DFT results

Cu₂MnSiS₃Se (Cm); r²SCAN; density 4.185 g/cm³; mean distance to the nearest neighbour 2.234 Å; lattice constant a 7.673 Å; lattice constant b 7.657 Å; lattice constant c 6.435 Å; β of the conventional cell 126.0 °
Au₂CdSiS₂Se₂ (Fmm2); GGA-PBEsol; density 6.834 g/cm³; mean distance to the nearest neighbour 2.315 Å; lattice constant a 7.940 Å; lattice constant b 8.248 Å; mean distance from the Au site to its 4 nearest neighbours 2.521 Å